1. trigonal C6MoSi3VW in P3m1, no. 156, superlattice, 2/2 stacking: DFT-LDA density of states within about 0.4 eV of the Fermi level 0.442 states/eV per atom
2. orthorhombic GeNb2SiTa in Cmmm, no. 65, superlattice, 2/2 stacking: r2SCAN meta-GGA density of states within about 0.4 eV of the Fermi level 0.498 states/eV per atom
3. tetragonal AgMoRu4Ti2 in P4/mmm, no. 123: DFT (PBEsol) density of states within about 0.4 eV of the Fermi level 0.676 states/eV per atom
4. rhombohedral AsBiInP in R3m, no. 160, superlattice, 1/1 stacking: r2SCAN meta-GGA density of states within about 0.4 eV of the Fermi level 0.352 states/eV per atom
5. NbVRu3Ge2 in R3m, 1 + 1 superlattice: vdW-DF2 density of states within about 0.4 eV of the Fermi level 0.241 states/eV per atom
6. CoNi3S4 in P-43m: MGGAC density of states within about 0.4 eV of the Fermi level 0.599 states/eV per atom, spin polarisation near the Fermi level 41.82 %, largest spin moment on one atom 1.699 μB
7. orthorhombic AlGaHgNi3 in Pmmm, no. 47, superlattice, 2/2 stacking: r2SCAN meta-GGA density of states within about 0.4 eV of the Fermi level 0.462 states/eV per atom
8. Y3ZnN in P4/mmm: TPSS density of states within about 0.4 eV of the Fermi level 0.873 states/eV per atom
9. rhombohedral NbS4W in R-3m, no. 166, superlattice, 1/1 stacking: r2SCAN+D3(BJ) density of states within about 0.4 eV of the Fermi level 0.429 states/eV per atom
10. trigonal BaCaGe2Hg2 in P-3m1, no. 164, superlattice, 1/1 stacking: PBEsol+D3(BJ) density of states within about 0.4 eV of the Fermi level 0.258 states/eV per atom
11. tetragonal AgCo4Cu in P4/nmm, no. 129, superlattice, 2/2 stacking: DFT (PBEsol) density of states within about 0.4 eV of the Fermi level 0.925 states/eV per atom, spin polarisation near the Fermi level -57.30 %, largest spin moment on one atom 1.585 μB, magnetocrystalline anisotropy (positive for an easy axis) -0.051 meV/atom, magnetocrystalline anisotropy per volume (positive for an easy axis) -0.698 MJ/m³, orbital moment of the most magnetic element 0.061 μB
12. Sc2HfIn in P4/mmm: r2SCAN meta-GGA density of states within about 0.4 eV of the Fermi level 0.909 states/eV per atom
13. trigonal Au4BiIn4Sn in P3m1, no. 156, superlattice, 2/2 stacking: r2SCAN meta-GGA (remark: doubtful: differences from other cells or methods may come from unequal k-meshes, smearings or other settings) density of states within about 0.4 eV of the Fermi level 0.416 states/eV per atom
14. monoclinic BaNi2Sn2Sr in P2_1/m, no. 11, superlattice, 2/2 stacking: DFT (PBEsol) density of states within about 0.4 eV of the Fermi level 0.542 states/eV per atom
15. MnRhCoGa in F-43m: DFT (PBEsol) density of states within about 0.4 eV of the Fermi level 0.621 states/eV per atom, spin polarisation near the Fermi level 64.74 %, largest spin moment on one atom 3.028 μB, magnetocrystalline anisotropy (positive for an easy axis) 0.000 meV/atom, magnetocrystalline anisotropy per volume (positive for an easy axis) 0.000 MJ/m³, orbital moment of the most magnetic element 0.029 μB
16. rhombohedral Cu2LaNi in R3m, no. 160: r2SCAN meta-GGA density of states within about 0.4 eV of the Fermi level 0.561 states/eV per atom